Computed values

CuCrF6 [#148] | r2SCAN+U | F_vib(50 K) 59 meV atom⁻¹ | F_vib(100 K) 57 meV atom⁻¹ | F_vib(200 K) 49 meV atom⁻¹ | F_vib(298 K) 32 meV atom⁻¹ | F_vib(600 K) -58 meV atom⁻¹ | F_vib(1000 K) -233 meV atom⁻¹
Ca4BiAsO [I4mm], electrons | r2SCAN with spin–orbit coupling | peak thermoelectric power factor per relaxation time at 300 K 3.8 ×10¹⁰ W/(m K² s) | peak thermoelectric power factor per relaxation time at 600 K 12 ×10¹⁰ W/(m K² s) | peak thermoelectric power factor per relaxation time at 900 K 23 ×10¹⁰ W/(m K² s)
half-Heusler NbCoSn, negative charge carriers (e⁻) | HSE06 with spin–orbit coupling | peak thermoelectric power factor per relaxation time at 300 K 12 ×10¹⁰ W/(m K² s) | peak thermoelectric power factor per relaxation time at 600 K 37 ×10¹⁰ W/(m K² s) | peak thermoelectric power factor per relaxation time at 900 K 69 ×10¹⁰ W/(m K² s)
rutile MgF2 [P42/mnm] | r2SCAN meta-GGA | large-polaron binding energy for holes 551 meV | electron Fröhlich polaron binding energy 226 meV
Bi2S3 [#167] | r2SCAN+rVV10 and r2SCAN | mean LO phonon frequency ωLO 30 meV
SrAl2Te4 [I422], at 600 K | r2SCAN+rVV10 | median free path ℓ of the phonons that carry heat 6.9 nm | median group velocity of heat-carrying phonons 1.7 km/s | median τph (heat carriers) 4.8 ps
Pr4NS3Cl3 [P63mc] | r2SCAN meta-GGA (remark: signs depend on the cell's orientation) | electronic contribution to the Pockels coefficient r33 -1.85 pm/V | electronic contribution to the Pockels coefficient r13 0.40 pm/V | electronic contribution to the Pockels coefficient r51 0.37 pm/V
Sr4FeNbO8 [#65], temp. 300 K | r2SCAN+U | frequency ω at which the normalized cumulative κL reaches 50% 137 cm⁻¹ | frequency ω at which the normalized cumulative κL reaches 90% 371 cm⁻¹
HfV2O7 [Pa-3], electrons | HSE06 with spin–orbit coupling | thermopower at 300 K for a doping level of 1e+18 cm⁻³ -579 μV/K | thermopower at 300 K for a doping level of 1e+19 cm⁻³ -382 μV/K | thermopower at 300 K for a doping level of 1e+20 cm⁻³ -194 μV/K | thermopower at 300 K for a doping level of 1e+21 cm⁻³ -61 μV/K
Ca2ZnO3 [#71], negative charge carriers (e⁻) | r2SCAN with spin–orbit coupling | thermopower at 300 K for a doping level of 1e+18 cm⁻³ -370 μV/K | thermopower at 300 K for a doping level of 1e+19 cm⁻³ -183 μV/K | thermopower at 300 K for a doping level of 1e+20 cm⁻³ -54 μV/K
ZnMnGa4S8 [#5] | r2SCAN and HSE06 | frequency of the highest polar LO mode 393 cm⁻¹
Ta4AlC2 [#63], aluminum 2p3/2 core state | HSE06 hybrid DFT | electron binding energy with the Fermi level taken as zero 71.74 eV
Mn3TiS6 [R3], at 600 K | r2SCAN meta-GGA | median free path ℓ of the phonons that carry heat 9.2 nm | median group velocity of heat-carrying phonons 2.8 km/s | median τph (heat carriers) 2.5 ps
Nd3TaO7 [C2221] | r2SCAN meta-GGA | average second-order on-site IFC of Nd atoms 211 N/m | average second-order on-site IFC of Ta atoms 462 N/m | average second-order on-site IFC of O atoms 182 N/m
Al2Sn2S5 [#33] | r2SCAN meta-GGA (remark: signs depend on the cell's orientation) | d33 coefficient for second-harmonic generation 22.9 pm/V | d32 coefficient for second-harmonic generation 11.9 pm/V | d31 coefficient for second-harmonic generation -0.91 pm/V
ordered BaSe1.5S0.5 [#1] | r2SCAN and r2SCAN+rVV10 | refractive index for light polarized at θ = 1° from z and φ = 135° from x 2.090 | refractive index for light polarized at θ = 89° from z and φ = −15° from x 2.249 | refractive index for light polarized at θ = 89° from z and φ = −105° from x 2.971